crystal, case, method, remark, result
MoO2Cl2 on GaAs(110) with full OH coverage of the top Ga atoms and full H coverage of the top As atoms (one per atom), "adsorbed as the whole molecule, 0.74 per square nanometre", r2SCAN+rVV10, "the surface is metastable, as it has a lower form; at best metastable, as a reacted form is lower in r2SCAN+rVV10", net Bader charge on the adsorbate -0.20 e; vacuum level shift on adsorption 0.62 eV
atomic Ni on Si-terminated NiSi2(111) with 7.8 Si per nm² preadsorbed, A = 1.15 nm², rev-vdW-DF2, -, net Bader charge on the adsorbate -0.33 e; work function change on adsorption -0.01 eV; highest harmonic wavenumber of the adsorbate 207 cm-1
Al(CH3)3 on Cl-precovered Ru(0001) (5.9 Cl/nm²), A = 1.02 nm², rev-vdW-DF2, -, net Bader charge on the adsorbate 0.56 e; work function change on adsorption -0.13 eV; highest harmonic wavenumber of the adsorbate 3029 cm-1
CO2* on Al/Co-terminated CoAl(110) precovered with 6.6 CO/nm², A = 0.91 nm², rev-vdW-DF2, "the layer rearranges into a higher form than its reference, and a lower one may exist", net Bader charge on the adsorbate -1.48 e; work function change on adsorption 0.29 eV; highest harmonic wavenumber of the adsorbate 1247 cm-1
"ZnEt2 adsorbed on fluorinated α-Al2O3(0001), with 5.1 terminal F and 5.1 bridging F per nm²", "adsorbed as the whole molecule, 0.73 per square nanometre", r2SCAN+rVV10, "at best metastable, as a reacted form is lower in r2SCAN+rVV10; a bond of the surface opens", net Bader charge on the adsorbate 0.13 e; vacuum level shift on adsorption -1.46 eV
HCOOH on CH2CHCH2/Ir(211) at a precoverage of 1.8 CH2CHCH2/nm², A = 1.09 nm², rev-vdW-DF2, -, net Bader charge on the adsorbate -0.44 e; work function change on adsorption 0.34 eV; highest harmonic wavenumber of the adsorbate 3457 cm-1
COOH* on Hf/N-terminated HfN(100), -, rev-vdW-DF2, -, net Bader charge on the adsorbate -0.78 e; work function change on adsorption (one adsorbate per 1.03 nm²) 0.08 eV; highest harmonic wavenumber of the adsorbate 3432 cm-1
CH3OH(ads) on PhEt/Mo(321) (PhEt coverage 1.2 nm⁻²), "1.67 nm² cell, PhEt: ethylbenzene", rev-vdW-DF2, -, net Bader charge on the adsorbate -0.08 e; work function change on adsorption -0.16 eV; highest harmonic wavenumber of the adsorbate 3113 cm-1